compound & symmetry & method & remark & result \\
\hline
CuZnSn2As4 & I-4 & r2SCAN+rVV10 & - & occupation n_3d per Cu atom 9.7; occupied Cu 3d band center relative to the Fermi level -2.71 eV; occupation n_3d per Zn atom 10; occupied Zn 3d band center relative to the Fermi level -6.91 eV; occupation n_5s per Sn atom 1.3; occupied Sn 5s band center relative to the Fermi level -7.78 eV \\
orthorhombic SbAsTe3 & Pnma & r2SCAN + SOC & - & spin splitting of the valence band 0.00 meV; valence-band linear Rashba/Dresselhaus spin-splitting coefficient 0.00 eV Å; conduction band spin-splitting energy 0.00 meV; spin-splitting parameter α of the conduction band 0.00 eV Å \\
monoclinic rubidium iron fluoride (Rb4Fe3F12) & C2/m & r2SCAN+U & - & occupation n_4p per Rb atom 6.0; rubidium 4p band centre (filled states only, valence band top at zero) -9.41 eV; occupation n_3d per Fe atom 5.7; iron 3d band centre (filled states only, valence band top at zero) -5.77 eV; occupation n_2p per F atom 5.7; fluorine 2p band centre (filled states only, valence band top at zero) -4.22 eV \\
monoclinic rubidium lanthanum neodymium sulfide (Rb3La2NdS6) & C2/m & r2SCAN+rVV10 & 4f levels left out & energy above the convex hull 1 meV atom⁻¹; crystallographic density Dx 4.03 g cm⁻³ \\
orthorhombic CsFe(HPO4)F2 & C222_1 & r2SCAN+U & - & shear modulus 26.6 GPa; Young's modulus (Y) 67.7 GPa; Poisson ratio (ν) 0.27; crystallographic density Dx 3.75 g cm⁻³; hydrostatic bulk modulus 49.1 GPa; universal elastic anisotropy index 0.24 \\
monoclinic potassium thallium thulium fluoride (KTl2TmF6) & P2_1/c & r²SCAN & - & atomic volume 19.2 Å3/atom \\
rhombohedral intermetallic Sc4NiPt2Zn & R-3m & r²SCAN & - & magnitude of CQ(Zn) 1.43 MHz; highest-frequency Zn NQR line 0.428 MHz \\
monoclinic SrTeO3·H2O & P2_1/c & r2SCAN+rVV10 & - & mh* (DOS) 5.6 m₀; effective density of states for holes at T = 300 K 3.3e+20 cm⁻³; splitting of the top two valence bands 0.04 eV \\